DFT results

BaPt2GeBi(010) surface [P21/m, no. 11] (slab thickness = 4.7 Å) was studied in HSE06, where its DOS within ~0.2 eV of E_F equals 0.471 states/eV per atom.